DFT (r2SCAN) run on calcium pyroselenite (CaSe₂O₅) in #15 finished: energy separation ΔE to the next valence band = 0.11 eV
DFT (r2SCAN) run on Be3 F9 Mg1 Rb1 in #188 finished: energy separation ΔE to the next valence band = 0.00 eV
r2SCAN+rVV10 run on silver gallium ditelluride (AgGaTe₂) in #14 finished: energy separation ΔE to the next valence band = 0.02 eV
r2SCAN+rVV10 run on Rb2NdYSe4 in P2/m finished: energy separation ΔE to the next valence band = 0.00 eV
DFT (r2SCAN) run on Mg3B7O13Br in F-43c finished: energy separation ΔE to the next valence band = 0.00 eV
DFT (r2SCAN) run on Al2 Os3 Si3 in #2 finished: energy separation ΔE to the next valence band = 0.56 eV
r2SCAN+rVV10 run on C₁₈H₁₃ClN₂O in #2 finished: energy separation ΔE to the next valence band = 0.04 eV
r2SCAN+rVV10 run on BaGe3Se4 in Pm finished: energy separation ΔE to the next valence band = 0.03 eV